First-principles data

Task: estimate the HSE06 on r2SCAN geometries result for an O atom (bonded to 2 In, 1 Ga and 1 Zn at 1.83 to 2.54 Å) in a-InGaZnO4 at a low density of 5.24 g/cm³ (defect-free, quenched sample 5) (remark: such values missed their lab check; a learned potential made the glass; the sign means little, as η is near 1).
Answer: electric quadrupole coupling constant C_Q of the O-17 nucleus 2.32 MHz

Q: What does rev-vdW-DF2//r2SCAN+rVV10 give for HfCl4 adsorbed on a full inhibitor layer of diethyl sulfide (bound by Et2S → C2H5S* + C2H5*; 2.5 per nm²), less one molecule per cell, on clean ruthenium (0001) surface (1.57 nm² cell) (remark: not checked against measurements)?
A: The adsorption energy for molecular (undissociated) adsorption, negative if favorable is -2.44 eV.

Task: estimate the RPBE on rescaled r2SCAN geometries result for interstitial N in V (Im-3m) (most stable site, N next to 6 V, N taken from NH3 with release of H2) (remark: the same calculation in r2SCAN missed its lab check on heats of solution; run without spin, though r2SCAN would give the crystal moments).
Answer: dissolution energy neglecting zero-point vibrations -1.64 eV and dissolution energy with r2SCAN zero-point correction -2.03 eV

Q: What does HSE give for w-Ga0.75Sc0.25N:Al with Al at 16.7% of cation sites (stress-free, one quasi-random Ga28Sc12Al8N48 cell) (remark: not checked against measurements)?
A: The thickness coupling coefficient kt² is 8.4 %.